- monoclinic IBrCl₂ (space group Cm): rVV10 largest normal-mode wavenumber at the simulation cell's Brillouin-zone center 275.3 cm^-1
- KRbZrClI3Br2 (space group P1): HSE06 largest normal-mode wavenumber at the simulation cell's Brillouin-zone center 297.7 cm^-1, Rb₂ZrClI₃Br₂–K₂ZrClI₃Br₂ mixing energy (Cm endmembers as reference) 0.097 meV/atom
- tetragonal strontium magnesium antimonide SrMg₂Sb₂ (space group I4/mmm): Hartree-Fock largest normal-mode wavenumber at the simulation cell's Brillouin-zone center 312.7 cm^-1
- SbSeS (space group Cm): rVV10 largest normal-mode wavenumber at the simulation cell's Brillouin-zone center 338.8 cm^-1